Simulation summary

Sn7Au2Ni4(100) slab [C2/m], slab thickness = 6.6 Å
functional: MACE-MPA-0 (machine-learned potential)
surface energy per unit area: 0.7 J m⁻²

Zn4PtLa5(110) slab [P4/mmm], slab thickness = 10.5 Å
functional: optB88-vdW
remark: doubtful: it includes the strain energy of another functional's geometry
surface energy per unit area: 0.9 J m⁻²